| crystal | symmetry | theory | result |
|---|---|---|---|
| Nb₂CoZn₃ | P6₃/mmc | r2SCAN meta-GGA | average net Bader charge per Nb atom 0.75 e; average net Bader charge per Co atom -0.52 e; average net Bader charge per Zn atom -0.33 e |
| TlBi2Cl7 | P-1 | r2SCAN+rVV10 | average net Bader charge per Tl atom 0.80 e; average net Bader charge per Bi atom 1.76 e; average net Bader charge per Cl atom -0.62 e |